First-principles data

Task: estimate the r2SCAN meta-GGA result for Pt9NiHf2 (space group P4/mmm).
Answer: net magnetic moment 0.00 μB per atom

Task: estimate the r2SCAN+rVV10 shifted to the HSE06 gap result for PaNaKBr6 (space group P-31c).
Answer: refractive index at long wavelengths 1.69, electronic permittivity 2.84, refractive index at 589 nm 1.71, birefringence at long wavelengths 0.005, birefringence at 589 nm 0.006 and Abbe number 39